Crystal & Symmetry & Method & Real relative permittivity (n² − k²) at 633 nm & Imaginary dielectric function ε2(633 nm) \\
\hline
Ca4Au2Bi5 & P2/m & r2SCAN+rVV10 & -7.3 & 12 \\
Ti7Al & Fm-3m, cubic & DFT (r2SCAN) & -1.7 & 19 \\
CaYRu2Si2 & P4mm, tetragonal & DFT (r2SCAN) & 4.7 & 17 \\
ZrCoAl & P-62m & DFT (r2SCAN) & 7.2 & 33 \\
Ba4AlSb4 & P42/nmc, tetragonal & r2SCAN+rVV10 & 8.0 & 5.0 \\
CuIrTe4 & C2/m, monoclinic & r2SCAN+rVV10 & -4.9 & 23 \\
Y4GeSeS2 & P2/m & DFT (r2SCAN) & 3.2 & 5.7 \\
Sr5Pd3 & I4/mcm & DFT (r2SCAN) & -3.9 & 11 \\
Ti3Rh2Si3 & Cmcm & DFT (r2SCAN) & 4.4 & 23 \\
Pt7InGe2 & I4/mmm, tetragonal & DFT (r2SCAN) & -5.0 & 26 \\
YNi3CuAl & P2/m, monoclinic & DFT (r2SCAN) & -7.9 & 17 \\
LaRhAl4Ge2 & P4/mmm, tetragonal & DFT (r2SCAN) & 1.1 & 25 \\
SrLa2Si2 & P4/mbm & DFT (r2SCAN) & 1.7 & 19 \\
Ca3Cu7Si4 & C2/m, monoclinic & DFT (r2SCAN) & 0.58 & 19 \\
Dy2Al3Si2 & C2/m & DFT (r2SCAN) & 4.9 & 28 \\
Zr2AgGa & Fm-3m, cubic & DFT (r2SCAN) & 1.1 & 24 \\